compound & symmetry & functional & bulk modulus [GPa] & experiment \\
\hline
Mo3Tc2Si3 & P63/mcm & DFT-r2SCAN & 262 & - \\
ordered SnTe₀.₂S₀.₈ & Cc, monoclinic & DFT-r2SCAN & 20 & - \\
Sc2MgZrB4N2 & R-3m & DFT-r2SCAN & 188 & - \\
Cu₃Pd₄H₃ & I4mm, tetragonal & r2SCAN+rVV10 & 178 & - \\
Al₄Ba & I4/mmm, tetragonal & DFT-r2SCAN & 54 & - \\
Be3PdTe4 & P-4m2 & r2SCAN+rVV10 & 65 & - \\
SnIn₂ZnP₄ & I4̄2m, tetragonal & r2SCAN+rVV10 & 73 & - \\
NbSc₄Na₃O₆N₂ & R3̄m, rhombohedral & r2SCAN+rVV10 & 141 & - \\
Tl2O & P-3m1 & DFT-r2SCAN & 21 & - \\
LaYB₆F₂₄ & R3̄, rhombohedral & DFT-r2SCAN & 16 & - \\
CoNi2Sb3 & R-3c & DFT (LDA) & 149 & - \\
TaNaO₂ & P6₃/mmc, hexagonal & DFT-r2SCAN & 172 & - \\
rock-salt ZrS & Fm3̄m, cubic & DFT-r2SCAN & 141 & - \\
Lu7BiMo4O24 & P1 & r2SCAN+U & 163 & - \\
Zr₄S₅ & C2/m, monoclinic & DFT-r2SCAN & 87 & - \\
Nb₄Ta₂Ca₃O₁₂ & Pmm2, orthorhombic & DFT-r2SCAN & 169 & - \\
Sn₃P₄ & P4̄3m, cubic & DFT-r2SCAN & 47 & - \\
SnO & P2₁3, cubic & DFT-r2SCAN & 42 & SnO (P4/nmm): bulk modulus = 35 GPa \\
VTl₃Se₄ & Pnma, orthorhombic & DFT-r2SCAN & 15 & - \\
Al₂GaOs & P4₂/mnm, tetragonal & DFT-r2SCAN & 135 & - \\
CaPo & P6₃/mmc, hexagonal & r2SCAN+rVV10 & 37 & - \\
ScC₆As & P6₃mc, hexagonal & DFT-r2SCAN & 22 & - \\
Cu₄Ge & I4/m, tetragonal & DFT-r2SCAN & 148 & - \\
Nb2VO4 & Cm & r2SCAN+U & 175 & - \\